DFT results

Mn2AuN(11-20) (R-3m), 5.7 Å slab / HSE (remark: doubtful) / work function: 4.2 eV
Y6GaSb2(10-10) (P-62m), 14.1 Å slab / r²SCAN / work function: 3.1 eV
Sc6Ir5Pt(010) (Cmmm), 6.6 Å slab / GGA-PBEsol / work function: 4.3 eV
Au6Sn2Bi(001) (C2/c), 3.5 Å slab / r²SCAN / work function: 4.5 eV
rhenium ditelluride(001) (Pa-3), 13.1 Å slab / vdW-DF2 / work function: 4.7 eV
HfSbTe(100) (Immm), 5.8 Å slab / TM (remark: doubtful) / work function: 3.9 eV
CaAuIn(100) (Pnma), 14.6 Å slab / HSE12 / work function: 2.8 eV
ZrGa2Al3, (001)-oriented film, slab thickness of about 12 Å, surface indexed in the ordered cell / HISS / work function: 4.1 eV
IrZn2Ge, (0001)-oriented film, slab thickness of about 8 Å, surface indexed in the ordered cell / HSE (remark: doubtful) / work function: 3.9 eV
TiWNi2Si2 (P21/m), (010) surface, 3.6 Å film / HSE / work function: 4.6 eV
LaPdMnGe2 (I-4m2), (100) surface, 6.4 Å film / r²SCAN / work function: 3.8 eV
α-tungsten monoboride(100) (I4_1/amd), 7.8 Å slab / r2SCAN+SOC / work function: 4.7 eV
BaMnFeAs2(100) (I-4m2), 3.9 Å slab / HSE (remark: doubtful) / work function: 4.1 eV
FeIr2Rh(100) (I-4m2), 7.5 Å slab / GGA-PBEsol / work function: 5.1 eV
RuRh4(10-11) (R-3m), 6.9 Å slab / r²SCAN / work function: 4.7 eV
Ta2NbO6(001) (P4_2/mnm), 13.0 Å slab / r2SCAN+D3(BJ) / work function: 3.4 eV
Ta3Ru2Al(110) (P4/mmm), 8.4 Å slab / LDA / work function: 4.7 eV
Hf2CuGe2 (C2/m), (010) surface, 3.8 Å film / HSE / work function: 4.4 eV
Nb2CP(11-20) (P6_3/mmc), 6.5 Å slab / r²SCAN / work function: 4.2 eV
Fe3Co2Pd(110) (P4/mmm), 3.8 Å slab / r²SCAN / work function: 4.8 eV
Ca5Ag(110) (P4/mmm), 5.3 Å slab / LDA / work function: 1.9 eV
TiMoAlC(11-20) (P6_3mc), 7.5 Å slab / HISS / work function: 3.6 eV
W2Co (I4/mcm), (101) surface, 3.7 Å film / GGA-PBEsol / work function: 4.7 eV
KSrBi(10-10) (P6_3/mmc), 5.1 Å slab / WC / work function: 2.7 eV
Mo2Ru3Ni(11-20) (P3m1), 6.8 Å slab / HSE / work function: 4.2 eV
Mn2NiAl3(110) (P4/mmm), 5.9 Å slab / HSE / work function: 4.6 eV
Pt7SnSb2(100) (I4/mmm), 4.0 Å slab / HSE / work function: 5.1 eV
UMoC2 (Pnma), (001) surface, 11.0 Å film / r²SCAN / work function: 4.8 eV
WSnS4 (Cm), 2D sheet, 2L / HSE / work function: 6.1 eV
Pt2CuGa(100) (I4/mmm), 6.0 Å slab / r2SCAN+SOC / work function: 4.9 eV
LuVO3 perovskite(001), 10.3 Å slab / r²SCAN / work function: 3.5 eV
ordered Mg2.5Zn0.5Ga2(110) (P4/mmm), 7.0 Å slab / HSE (remark: doubtful: the cells may differ in a second way, such as a distortion that only some of them made, so their differences needn't come from the stated change) / work function: 4.0 eV